Computed values

At the ωB97M-V/SMD//B3LYP-D4 with no outer waters level, [Hf(C₆H₄NO₂)(OH)₃(H₂O)₂] in water (capped octahedral, singlet, ligand bound by 1 carboxyl O and 1 ring N; ligand, in any protonation state: picolinate) shows a Wiberg bond order from Hf to the ligand's carboxyl O of 0.44, a Wiberg bond order from Hf to the ligand's ring N of 0.32, a lowest Wiberg bond order from Hf to hydroxide of 0.74, a highest Wiberg bond order from Hf to hydroxide of 0.78, a lowest Wiberg bond order from Hf to water of 0.29 and a highest Wiberg bond order from Hf to water of 0.30.